Computed values

* Cs3CuO3 (space group Imm2, No. 44): r2SCAN meta-GGA volume 27 Å³ per atom
* LiFeSi (space group Pmmn, No. 59), ISPIN = 1: r2SCAN meta-GGA volume 13 Å³ per atom